First-principles data

Crystal; Symmetry; Case; Theory; Remark; E_vac − E_F [eV]
orthorhombic Sn2Au2CuAg; Cmme, no. 67; (110) slab, 5.3 Å film; HISS; -; 4.56
monoclinic In2Ag3Ca2; C2/m, no. 12; (001) slab, 13.1 Å film; r2SCAN meta-GGA; -; 3.80
Y3Pd2Zn; P-3m1; (10-10) surface, 12.8 Å film; HISS; -; 3.27
tetragonal RuMnCaSi2; I-4m2, no. 119; (100) slab, 6.0 Å film; DFT (PBEsol); -; 4.14
hexagonal Ga2Cu2ZrY; P-6m2, no. 187; (11-20) slab, 4.2 Å film; vdW-DF2; -; 4.33
IrLa2MgO6; -; (010)-oriented film, about 8 Å thick, with Se for the outermost O; SOGGA; -; 4.63
monoclinic InPd2Sb; P21/c, no. 14; (001) slab, 9.2 Å film; DFT (PBEsol); -; 4.44
trigonal AgPt8; P-31m, no. 162; (0001) slab, 13.6 Å film; rVV10; -; 5.89
ordered Zr0.25Ti0.75Te2; -; As at the Te position (AsTe) (next to 3 Ti) in a sheet, 1 in 24; mBEEF; doubtful; 5.45
cubic AlIrRuZr; F-43m, no. 216; (110) slab, 4.4 Å film; HSEsol; doubtful; 4.29
Ba3Mg4La; P4/mmm; (110) surface, 11.7 Å film; r2SCAN+D3(BJ)-ATM; -; 2.53
WTa3; -; (110)-oriented film, about 9 Å thick; HISS; -; 5.01
CuSrBaGe; -; (11-20)-oriented film, about 9 Å thick (on the ordered crystal's own axes), with La for the outermost Ba; DFT-LDA; doubtful; 3.16
monoclinic AgAu4; C2/m, no. 12; (110) slab, 6.9 Å film; r2SCAN meta-GGA; -; 5.04
Sb6SeTe8; -; neutral Sb vacancy (next to 1 Se and 5 Te) in a sheet, 30-atom cell; vdW-DF3-opt2; -; 4.88
hexagonal Mo3Ti3Ge2Si; P-62m, no. 189; (10-10) slab, 18.1 Å film; DFT-LDA; -; 4.45
Y6AsSe5; C2/m; (010) surface, 12.1 Å film; GAM; -; 2.89
tetragonal AgAuZrHf; P4mm, no. 99; (110) slab, 12.2 Å film; r2SCAN+SOC; -; 4.30
tetragonal AgSr2; I4/mcm, no. 140; (101) slab, 10.5 Å film; v2-sregTM; -; 2.66
WZrPdSe6; -; As at the Se position (AsSe) (site 4 of 6) in a sheet, 1 in 18; r2SCAN+SOC; doubtful; 5.43
tetragonal Cu2YbSi2; I4/mmm, no. 139; (100) slab, 7.8 Å film; r2SCAN meta-GGA; -; 4.13
NiPd4; -; (001)-oriented film, about 9 Å thick ({100} on the underlying cubic axes); PBEsol+SOC; -; 5.20
rhombohedral Al2CoFe4; R-3m, no. 166; (0001) slab, 5.8 Å film; vdW-DF2; -; 4.73
trigonal Al2Cu4Ti3; P-3m1, no. 164; (11-20) slab, 4.2 Å film; HSE06 hybrid DFT; -; 3.92